| formula | functional | result |
|---|---|---|
| Al/Co-terminated CoAl(110) with one Al atom 4.1 Å below the surface replaced by Pd | rev-vdW-DF2 | height of Pd above the clean surface's top atoms -4.10 Å; displacement of Pd from the lattice site 0.03 Å; distance from Pd to the nearest Co 2.51 Å; distance from Pd to the nearest Al 2.79 Å; Bader charge of Pd -0.74 e; largest displacement of a host atom 0.09 Å |
| substitutional Pd at a top-layer Al site of the Al/Ir-terminated IrAl(110) surface | rev-vdW-DF2 | height of Pd above the clean surface's top atoms 0.11 Å; displacement of Pd from the lattice site 0.11 Å; distance from Pd to the nearest Ir 2.71 Å; distance from Pd to the nearest Al 2.90 Å; Bader charge of Pd -0.17 e; largest displacement of a host atom 0.11 Å |
| substitutional Pd on one Al site 2.3 Å below the Al-terminated θ-CuAl2(001) surface | rev-vdW-DF2 | height of Pd above the clean surface's top atoms -2.51 Å; displacement of Pd from the lattice site 0.34 Å; distance from Pd to the nearest Al 2.51 Å; distance from Pd to the nearest Cu 2.65 Å; Bader charge of Pd -1.33 e; largest displacement of a host atom 0.37 Å |